First-principles data

Calculations on the (010) face of CdZn2I6 [Pc] with r2SCAN+rVV10 yield a surface energy per unit area of 0.27 J/m². With r2SCAN+U, we obtain for the (011) face of K3VO4 [Pnma] a surface energy per unit area of 0.32 J/m². With r2SCAN, we obtain for the (010) face of Ti2Nb2O9 [Pmmn] a surface energy per unit area of 0.72 J/m². With r2SCAN, we obtain for the (012) face of Ni8BeGe3 [Pm] (no spin) a surface energy per unit area of 1.85 J/m².